DFT results

Crystal, Symmetry, Functional, R(450 nm) [%], R(550 nm) [%], R(633 nm) [%], R(650 nm) [%]
dinickel trisulfide, #167, DFT-r2SCAN, 56, 56, 52, 52